Simulation summary

crystal, case, theory, remark, energy change on moving the solute from a substitutional site in bulk Cu to the segregation site [eV]
solute Mn atom at the [1-10] symmetric tilt CSL boundary Σ19(331) in FCC Cu, "substitutional at a Cu site 2.3 Å from the GB plane, one solute per 1.11 nm²", r2SCAN meta-GGA, this method missed its lab check, -0.22